Computed values

- thermal ALD of RuSi on Ru/Si-terminated CsCl-type RuSi(110) from Ru(tmm)(CO)3, then SiH4, then H2, doses: 10 Pa for 2 s then 100 Pa for 10 s then 100 Pa for 10 s, with 5 s purges, tmm: trimethylenemethane: a mean-field microkinetic model on RPBE//rev-vdW-DF2 (worse than guessing on published processes) (remark: this model missed its lab check; the model has no sink for the precursor's carbon, so any that stays limits growth; no growth of RuSi; that may be false, as this functional puts deposition too far uphill) net per-cycle Ru growth at 100 °C 0.00 atoms/nm², net per-cycle Si growth at 100 °C 0.00 atoms/nm², net per-cycle Ru growth at 200 °C 0.00 atoms/nm², net per-cycle Si growth at 200 °C 0.00 atoms/nm², net per-cycle Ru growth at 300 °C 0.00 atoms/nm², net per-cycle Si growth at 300 °C 0.00 atoms/nm²
- aminated monoclinic HfO2(001), with 3.8 bridging NH2 and 3.8 bridging OH per nm², after replacing 3.8 NH2 per nm² by F, 1.05 nm² cell: r2SCAN+rVV10 (remark: from a provisional projection; the starting surface has a lower form) F-Hf ICOHP (avg.), added F attached to 2 Hf -3.89 eV, average F–Hf ICOBI of added F atoms coordinated to 2 Hf 0.39
- gas-phase abstraction Mo(N(CH3)2)4 + H → Mo(CH3NCH2)(N(CH3)2)3 + H2: PBE0-D3(BJ)//ωB97X-D3(BJ) (remark: the same calculation in ωB97M-V missed its lab check on activation energies; part of the path wasn't followed, so the barrier may be higher) ΔH‡(298 K) relative to separated reactants on the doublet surface -66.7 kJ mol⁻¹
- bixbyite In2O3 (Ia-3), Si on In's site next to a vacancy of In, in its lowest form at each charge: DFT-r2SCAN (remark: not checked against measurements) defect relaxation volume in charge state -2 at E_F = E_VBM 0.1 Å^3, defect relaxation volume in charge state -2 at E_F = E_CBM -10.7 Å^3, biaxial strain coefficient of the defect formation energy ((001) plane, tensile positive), lowest value over all orientations, charge state -2, Fermi energy at the valence-band edge -95 meV/%, upper bound over defect orientations of the formation energy change per unit tensile biaxial strain in the (001) plane, charge -2, Fermi level at VBM 61 meV/%, dE_f/dε for uniaxial stress ∥ [110] (ε > 0 in tension, q = -2, E_F = E_VBM, min. over orientations) -128 meV/%, strain coefficient of the formation energy (tension positive) for uniaxial loading along [110] with free lateral relaxation, most positive over orientations, charge -2, Fermi level at E_V 95 meV/%
- amorphous Al₂O₃ surface with an OH density of 7.2 nm⁻², bis(ethylbenzene)molybdenum adsorbed on a full inhibitor layer of butylphosphonic acid (bound by BuPO3H2 + OH* → PC4H10O3* + H2O; 5.4 per nm²), less one molecule per cell,, slab cell with a surface area of 1.11 nm²: transition-state theory on r2SCAN+rVV10 (remark: not checked against measurements; crowded by its periodic images; one patch of a glass that a learned potential made; the reference layer relaxed to a lower form; the slab has a lower form; with estimated vibrations) Arrhenius desorption activation energy of the intact molecule at 250 °C 0.77 eV, log10 of the attempt frequency for molecular desorption in s⁻¹ at 250 °C 18.4, lg(k_des/s⁻¹), molecular desorption, T = 150 °C 9.2, lg(k_des/s⁻¹), molecular desorption, T = 250 °C 11.0, lg(k_des/s⁻¹), molecular desorption, T = 350 °C 12.2
- monoclinic zirconium dioxide, W substitutional on Zr (WZr): DFT-HSE06 maximum stable charge state 2 e, lowest stable charge state q -1 e
- SiCl4 adsorbed on fluorinated wurtzite ZnO(10-10), with 11.9 F per nm², coverage 0.75 per nm², intact: RPA+rSE@PBEsol//r2SCAN+rVV10 (remark: not checked against measurements; the surface is metastable, as it has a lower form; at best metastable, as a reacted form is lower in r2SCAN+rVV10) adsorption energy, defined as E(adsorbate/surface) − E(surface) − E(free adsorbate) -0.48 eV
- NMe2Pr adsorbed on α-cristobalite SiO2(101) with 4.9 single silanols per nm², non-dissociative adsorption, θ = 0.61 nm⁻²: r2SCAN+rVV10 smallest H-acceptor separation among surface-donated O-H···N hydrogen bonds 1.59 Å, largest-magnitude change in C-N bond length on adsorption (signed) 0.016 Å
- amorphous SiO2 between Mo(110) electrodes with 1.8 more O per nm², Mo atom (bonded to 10 Mo at 2.59 to 3.15 Å; in the electrode's outer plane) in a stack: PBEsol ΔSCF on r2SCAN geometries (remark: atoms' shifts narrowly missed their lab check; one small model of the interface; the stack has a lower, rebuilt form) BE(Mo 3d5/2) from the Fermi level after calibration against a single measured line 227.89 eV, ΔE_B(Mo 3d) relative to the mean line inside the electrode -0.24 eV, initial-state (IS) term of the Mo 3d core-level shift (CLS) with the mean line inside the electrode set to zero -0.12 eV, final-state effect on the molybdenum 3d binding energy relative to the average inside the electrode -0.12 eV
- aqueous conversion of [TiO(C2H6O7P2)(H2O)3] (distorted octahedral, singlet, ligand bound by 2 phosphoryl O, protonated at alcohol O and phosphoryl O ×2) to [Ti(C2H6O7P2)(OH)2(H2O)] (octahedral, singlet, ligand bound by 1 alcohol OH and 2 phosphoryl O, protonated at coordinated alcohol O and phosphoryl O ×2), balanced by liquid water; ligand, in any protonation state: 1-hydroxyethane-1,1-diphosphonate: LC-ωPBE-D3(BJ)/SMD//B3LYP-D4 with no outer waters (remark: not checked against measurements) ΔG° at 25 °C 11.1 kJ mol⁻¹
- tetragonal PbTiO3 (P4mm), Si on O's site, on the 1b site with 1 Ti neighbours at a mean 1.76 Å: r2SCAN with HSE06 band edges (remark: a charge may not be stable; a lower state may be missing) ZPL energy for hole capture by the +2 charge state 2.07 eV, d_FC (hole capture, initial charge state +2) 0.57 eV, ⟨ħω⟩ (h⁺ capture, initial q = +2) 64 meV, lower-bound Huang-Rhys factor for capture of a hole by the defect with charge +2 8.8, classical hole capture barrier from the configuration coordinate diagram (initial charge +2) 1.00 eV, spectral width of the emission at room temperature (h⁺ capture, initial q = +2) 0.49 eV
- bare Cu(111), HfCl4 adsorbed on a full inhibitor layer of acetic acid (bound by AcOH → C2H3O2* + ½ H2; 6.7 per nm²), 1.48 nm² cell: transition-state theory on rev-vdW-DF2//r2SCAN+rVV10 (remark: not checked against measurements; the inhibitors move aside, over an unknown barrier; with estimated vibrations) Arrhenius desorption activation energy of the intact molecule at 250 °C 0.65 eV, lg(k_des/s⁻¹), molecular desorption, T = 150 °C 8.2, lg(k_des/s⁻¹), molecular desorption, T = 250 °C 9.7, lg(k_des/s⁻¹), molecular desorption, T = 350 °C 10.7